Computed values

Q: What does rev-vdW-DF2 give for the reaction Al(N(CH3)2)2(MeCp)* → Al(N(CH3)2)2* + (MeCp)* on Al/Sc-terminated Al3Sc(111)?
A: The length of the breaking Al-C bond in the transition state is 2.66 Å, the absolute value of the transition-state imaginary frequency, frozen slab is 66 1/cm, the net adsorbate charge at the transition state from Bader analysis is -0.94 e and the ZPE(TS) − ZPE(reactant state) is -0.05 eV.

Task: estimate the rev-vdW-DF2 result for the reaction Al(CH3)2(Cp)* → Al(CH3)2* + (Cp)* on Al-terminated Al3Ta(110) (remark: the barrier may be far too high, as the path may not begin at the reactant's lowest pose).
Answer: length of the breaking Al-C bond in the transition state 2.43 Å, absolute value of the transition-state imaginary frequency, frozen slab 54 1/cm, net adsorbate charge at the transition state from Bader analysis -0.88 e and ZPE(TS) − ZPE(reactant state) -0.04 eV

Q: What does rev-vdW-DF2 give for the reaction AlH(CH3)2Cl* + RhCl2* → AlH(CH3)Cl* + Rh(CH3)Cl2* on Al/Rh-terminated RhAl(110) (remark: the barrier may be far too high, as the path may not begin at the reactant's lowest pose)?
A: The length of the breaking Al-C bond in the transition state is 2.26 Å, the d(C–Rh) at the transition state for the incipient bond is 2.31 Å, the absolute value of the transition-state imaginary frequency, frozen slab is 434 1/cm, the net adsorbate charge at the transition state from Bader analysis is -1.40 e and the ZPE(TS) − ZPE(reactant state) is 0.00 eV.

Task: estimate the rev-vdW-DF2 result for the reaction Al(CH3CH(CH2)CH3)(dmap)* → Al(dmap)* + CH3CH(CH2)CH3* on Al-terminated θ-CuAl2(001) (dmap: 1-dimethylamino-2-propoxide).
Answer: length of the breaking Al-C bond in the transition state 2.38 Å, absolute value of the transition-state imaginary frequency, frozen slab 19 1/cm, net adsorbate charge at the transition state from Bader analysis -0.57 e and ZPE(TS) − ZPE(reactant state) -0.03 eV

Task: estimate the rev-vdW-DF2 result for the reaction Al(CH3CH(CH2)CH3)2(dmap)* → Al(CH3CH(CH2)CH3)(dmap)* + CH3CH(CH2)CH3* on Al/Ni-terminated NiAl(110) (dmap: 1-dimethylamino-2-propoxide).
Answer: length of the breaking Al-C bond in the transition state 2.52 Å, absolute value of the transition-state imaginary frequency, frozen slab 54 1/cm, net adsorbate charge at the transition state from Bader analysis -0.42 e and ZPE(TS) − ZPE(reactant state) -0.01 eV

Task: estimate the rev-vdW-DF2 result for the surface reaction Al(CH₃)ClI_ads → AlClI_ads + CH₃_ads on Al₃Ti(110), Al termination.
Answer: length of the breaking Al-C bond in the transition state 2.69 Å, absolute value of the transition-state imaginary frequency, frozen slab 73 1/cm, net adsorbate charge at the transition state from Bader analysis -1.35 e and ZPE(TS) − ZPE(reactant state) -0.01 eV

Task: estimate the rev-vdW-DF2 result for the reaction AlCpCl2* → AlCl2* + (Cp)* on Al-terminated RuAl(100) (remark: the saddle has no imaginary mode on a rigid slab; close to its periodic image, so may depend on the cell's size; the saddle is mainly another motion than the bond's breaking).
Answer: length of the breaking Al-C bond in the transition state 3.03 Å, net adsorbate charge at the transition state from Bader analysis -2.02 e and ZPE(TS) − ZPE(reactant state) -0.07 eV

Q: What does rev-vdW-DF2 give for the reaction Al(CH3)Cl* → AlCl* + CH3* on Mo(111)?
A: The length of the breaking Al-C bond in the transition state is 3.57 Å, the absolute value of the transition-state imaginary frequency, frozen slab is 110 1/cm, the net adsorbate charge at the transition state from Bader analysis is -0.33 e and the ZPE(TS) − ZPE(reactant state) is -0.04 eV.

Task: estimate the rev-vdW-DF2 result for ligand loss from Al(CH₃CH(CH₂)CH₃)2* to give Al(CH₃CH(CH₂)CH₃)* and CH₃CH(CH₂)CH₃* on aluminum/iridium-terminated IrAl(110).
Answer: length of the breaking Al-C bond in the transition state 2.69 Å, absolute value of the transition-state imaginary frequency, frozen slab 136 1/cm, net adsorbate charge at the transition state from Bader analysis 0.59 e and ZPE(TS) − ZPE(reactant state) 0.01 eV

Q: What does rev-vdW-DF2 give for Al–ligand bond cleavage on Al-terminated γ-TiAl(110) (Al(CH₃CH(CH₂)CH₃)2I* → Al(CH₃CH(CH₂)CH₃)I* + CH₃CH(CH₂)CH₃*)?
A: The length of the breaking Al-C bond in the transition state is 2.46 Å, the absolute value of the transition-state imaginary frequency, frozen slab is 71 1/cm, the net adsorbate charge at the transition state from Bader analysis is -1.12 e and the ZPE(TS) − ZPE(reactant state) is -0.01 eV.